Simulation summary

- ordered In$_{0.5}$Al$_{0.5}$P$_{0.5}$As$_{0.5}$ (space group Pmm2, no. 25): PET-OMat-S (machine-learned potential) (remark: without LO-TO splitting) highest zone-center phonon frequency 384 cm-1
- S2 Se1 Zn3 (space group P3m1, no. 156), +3.6% isotropic strain within the (0001) plane: DFT-PBEsol lattice constant a 3.994 Å, lattice constant c 18.48 Å, density 4.413 g/cm³, mean distance to the nearest neighbour 2.361 Å, shortest distance from Zn to its first shell of neighbours 2.323 Å, longest distance from Zn to its first shell of neighbours 2.447 Å
- TaNbP2 (space group P3m1): rSCAN mean Fermi velocity 2.217 10⁵ m/s
- rutile-type TaO$_{2}$: DFT-PBE (remark: doubtful: it includes the strain energy of another functional's geometry) formation energy -2.5 eV/atom
- ordered Sn$_{0.5}$Ge$_{0.5}$Se$_{0.25}$Te$_{0.75}$ (space group Cm, no. 8), -1% strain applied along the [001] axis: DFT-PBE (remark: doubtful: the gap is so narrow that the bands may be inverted) mean electron effective mass 0.29 m_e
- La1 O3 Y1 (space group C2/m, no. 12), -1% isotropic strain within the (001) plane: DFT-r2SCAN (remark: doubtful) mean electron effective mass 1.37 m_e
- Ca5 Mn4 O15 Ti1 (space group Pmm2, no. 25): DFT-r2SCAN largest spin moment on one atom 2.780 μB
- MoW2O9 (space group Cmmm), +1.5% uniaxial strain along [001]: DFT-r2SCAN longest distance from Mo to its first shell of neighbours 1.926 Å, mean transverse strain -0.108 %
- α-LiFeO2-type LiInO$_{2}$, under 5 GPa: DFT-PBEsol (remark: without LO-TO splitting) highest zone-center phonon frequency 561 cm-1
- Li1 Mg1 P1 (space group Pnma, no. 62): DFT-PBEsol (remark: without LO-TO splitting) highest zone-center phonon frequency 429 cm-1
- Ba1 O6 Sn1 Ti2 (space group P4/mmm, no. 123), at the lattice parameters of PbTi$_{2}$SnO$_{6}$: DFT-PBEsol (remark: without LO-TO splitting) highest zone-center phonon frequency 720 cm-1
- YAlN2 (space group I41/amd): DFT-PBE (remark: without LO-TO splitting) highest zone-center phonon frequency 631 cm-1